CoLiAsO4 (Pnma) by r²SCAN+rVV10 -> volume per atom 10.6 Å³/atom